Simulation summary

formula  space group  system  functional  remark  result
4H-SiC  -  Hf substitutional on C, polytype 4H, h site, charge q = +2, relaxed off-site into a configuration resembling Hf_i–V_C, free-carrier scattering omitted, defect density 1e20/cm³  PBEsol (partly with r²SCAN force constants) + T-matrix and Boltzmann transport  the same calculation in r2SCAN missed its lab check on dopants that give free carriers; the defect's scattering is probably a little low; from a small supercell, whose images affect the defect strongly  average phonon-defect scattering rate at 2 THz 6.2 ns⁻¹; average phonon-defect scattering rate at 3 THz 230 ns⁻¹; average phonon-defect scattering rate at 4 THz 430 ns⁻¹; average phonon-defect scattering rate at 6 THz 200 ns⁻¹; average phonon-defect scattering rate at 8 THz 230 ns⁻¹; average phonon-defect scattering rate at 12 THz 250 ns⁻¹
ZnInGaO<sub>4</sub>  R3m  Mg substitutional on In, ordered cell, defect charge -1, defect density 1e20 cm⁻³, scattering by free carriers not included  r²SCAN + T-matrix and Boltzmann transport  this method missed its lab check on dopants that give free carriers; the defect's scattering is probably a little low; the real, disordered material conducts heat much less well  average phonon-defect scattering rate at 0.5 THz 0.015 ns⁻¹; average phonon-defect scattering rate at 1 THz 0.22 ns⁻¹; average phonon-defect scattering rate at 1.5 THz 1.0 ns⁻¹; average phonon-defect scattering rate at 2 THz 2.3 ns⁻¹; average phonon-defect scattering rate at 3 THz 25 ns⁻¹; average phonon-defect scattering rate at 4 THz 39 ns⁻¹
Si  -  Re on a lattice site, q = -1, n<sub>def</sub> = 1 × 10²⁰ cm⁻³, no scattering by free carriers  PBEsol (partly with r²SCAN force constants) + T-matrix and Boltzmann transport  the same calculation in r2SCAN missed its lab check on dopants that give free carriers; from a small supercell, whose images affect the defect strongly  average phonon-defect scattering rate at 1 THz 1.6 ns⁻¹; average phonon-defect scattering rate at 1.5 THz 20 ns⁻¹; average phonon-defect scattering rate at 2 THz 510 ns⁻¹; average phonon-defect scattering rate at 3 THz 85 ns⁻¹; average phonon-defect scattering rate at 4 THz 110 ns⁻¹; average phonon-defect scattering rate at 6 THz 89 ns⁻¹
zinc-blende BP  F-43m  Sb on B's site, neutral, 1e20 defects/cm³  PBEsol (partly with r²SCAN force constants) + T-matrix and Boltzmann transport  the same calculation in r2SCAN missed its lab check; rough, as its electronic state depends on the k-points  average phonon-defect scattering rate at 1.5 THz 2.3 ns⁻¹; average phonon-defect scattering rate at 2 THz 200 ns⁻¹; average phonon-defect scattering rate at 3 THz 40 ns⁻¹; average phonon-defect scattering rate at 4 THz 26 ns⁻¹; average phonon-defect scattering rate at 6 THz 80 ns⁻¹; average phonon-defect scattering rate at 8 THz 110 ns⁻¹